DFT results

Q: What does r2SCAN meta-GGA give for Cd4FeOTe3Se (P1)?
A: The largest single-site spin moment (m_max) is 3.398 μB and the energy of mixing ΔE_mix (reference states: Cd4FeOSe4 and Cd4FeOTe4, both in space group I-4) is 5.505 meV/atom.

Task: estimate the vdW-DF2 result for a neutral silicon-site vacancy in BaAlSiF (P4/nmm, no. 129) (cell size N_atoms = 32).
Answer: largest single-site spin moment (m_max) 0.000 μB

Task: estimate the DFT-LDA result for CsTiTeSe (Cc).
Answer: largest single-site spin moment (m_max) 0.709 μB

Task: estimate the r2SCAN meta-GGA result for a neutral arsenic-site vacancy (site 2 of 6) in indium aluminum arsenide InAl7As8 (Pmm2, no. 25) (cell size N_atoms = 32).
Answer: largest single-site spin moment (m_max) 0.091 μB

Task: estimate the PBEsol+SOC result for UCu2P2O10 (C2/m, no. 12).
Answer: largest single-site spin moment (m_max) 0.600 μB and magnitude of the largest atomic orbital magnetic moment 0.050 μB

Task: estimate the TASK result for a thallium-on-tin substitution in Nb-Fe-Pt-Sn compound Nb2FePtSn2 (Fdd2, no. 43) (1/8 substitution).
Answer: largest single-site spin moment (m_max) 1.963 μB

Task: estimate the HISS result for the (0 0 1) face of Gd2SCl4 (C2/c, no. 15) (thickness t = 10.3 Å).
Answer: largest single-site spin moment (m_max) 7.003 μB

Task: estimate the DFT (PBEsol) result for a neutral ruthenium-on-gallium antisite in Mn-Ru-Ni-Ga compound MnRuNiGa (F-43m, no. 216) (cell size N_atoms = 32) (remark: doubtful).
Answer: largest single-site spin moment (m_max) 3.053 μB

Q: What does HSE06 hybrid DFT give for the (11-20) face of magnesium lanthanum vanadium oxide MgLa2VO6 (R-3, no. 148) (thickness t = 5.5 Å) (remark: doubtful: the result may have an error that comes from the set-up or the analysis)?
A: The largest single-site spin moment (m_max) is 0.775 μB.

Task: estimate the BEEF-vdW result for the (1 0 0) face of iron(II) selenate (Pmn2_1, no. 31) (thickness t = 11.9 Å) (remark: not the ground state).
Answer: largest single-site spin moment (m_max) 3.635 μB

Q: What does r2SCAN meta-GGA give for the (0 1 0) face of Fe-Pt-Ga compound FePt3Ga (C2/c, no. 15) (thickness t = 7.2 Å)?
A: The largest single-site spin moment (m_max) is 3.448 μB.

Task: estimate the HSE06 hybrid DFT result for the (100) surface of PuOF (P4/nmm) (7.8 Å film).
Answer: largest single-site spin moment (m_max) 4.273 μB

Q: What does HSE06 hybrid DFT give for the strontium titanium chromium oxide Sr2TiCrO6 (Fm-3m, no. 225)?
A: The largest single-site spin moment (m_max) is 1.948 μB.

Task: estimate the HSE06 hybrid DFT result for the manganese ruthenium nitride Mn15RuN16 (Im-3m, no. 229) (remark: not the ground state).
Answer: largest single-site spin moment (m_max) 3.779 μB

Q: What does r2SCAN meta-GGA give for the (1 1 1) face of potassium vanadium bromide K2VBr6 (Fm-3m, no. 225) (thickness t = 11.7 Å)?
A: The largest single-site spin moment (m_max) is 1.166 μB.

Task: estimate the HISS result for the neodymium phosphide NdP5 (P2_1/m, no. 11).
Answer: largest single-site spin moment (m_max) 2.996 μB

Task: estimate the EV93 result for CoC4N2H4Cl2 (Cmmm).
Answer: largest single-site spin moment (m_max) 2.564 μB

Task: estimate the r2SCAN meta-GGA result for the (100) surface of Cs2IrCl4Br2 (I4/mmm) (7.4 Å film).
Answer: largest single-site spin moment (m_max) 0.602 μB

Q: What does HSE06 hybrid DFT give for a germanium-on-tellurium substitution in B8 magnesium telluride (1/24 substitution) (remark: doubtful)?
A: The largest single-site spin moment (m_max) is 0.757 μB.

Task: estimate the HSE06 hybrid DFT result for the sodium lithium ruthenium oxide Na2Li3RuO4 (C2, no. 5).
Answer: largest single-site spin moment (m_max) 2.339 μB and energy of mixing ΔE_mix (reference states: Li5RuO4 and Na5RuO4, both in space group C2/m) 44.88 meV/atom

Task: estimate the HSE12s result for the (11-20) face of lead manganese oxide PbMn2O6 (P-31m, no. 162) (thickness t = 4.9 Å) (remark: not the ground state).
Answer: largest single-site spin moment (m_max) 2.107 μB

Task: estimate the N12 result for Re substituting for Mg in Mg2PN3 (Cmc21) (1 in 16) (remark: doubtful: differences from other cells or methods may come from unequal k-meshes, smearings or other settings).
Answer: largest single-site spin moment (m_max) 1.787 μB

Q: What does r2SCAN meta-GGA give for a ruthenium-on-tungsten substitution in monoclinic zinc tungstate (1/4 substitution) (remark: doubtful)?
A: The largest single-site spin moment (m_max) is 0.992 μB.

Q: What does HSE03 give for the calcium cobalt tungsten oxide Ca2CoWO6 (Fm-3m, no. 225) (remark: doubtful: the run may have ended in a false, metastable or unconverged electronic or spin state)?
A: The largest single-site spin moment (m_max) is 1.046 μB.

Task: estimate the DD-r2SCANH result for LaCmCl6 (P-6, no. 174).
Answer: largest single-site spin moment (m_max) 6.590 μB

Q: What does DFT-LDA give for CsRbMgCrH6 (P3m1, no. 156)?
A: The largest single-site spin moment (m_max) is 1.764 μB.

Q: What does r2SCAN+D3(BJ) give for a 2D sheet of hafnium vanadium telluride Hf3VTe8 (R-3m, no. 166) (thickness 1 layer) (remark: doubtful)?
A: The largest single-site spin moment (m_max) is 1.921 μB.

Q: What does SOGGA give for HMnCl3 (P-1, no. 2) (remark: not the ground state)?
A: The largest single-site spin moment (m_max) is 4.437 μB.

Task: estimate the SOGGA result for AgNi2AsO6 (R3, no. 146).
Answer: largest single-site spin moment (m_max) 1.419 μB

Q: What does HSE06+D3 give for a 2D sheet of lead manganese bromide PbMnBr4 (P2/m, no. 10) (2 ML)?
A: The largest single-site spin moment (m_max) is 4.581 μB.

Q: What does LAK give for Li3IrO4 (P-1)?
A: The largest single-site spin moment (m_max) is 1.225 μB.

Task: estimate the HSE06+D3(BJ) result for Hf3V2Se9Te (P3m1, no. 156).
Answer: largest single-site spin moment (m_max) 1.784 μB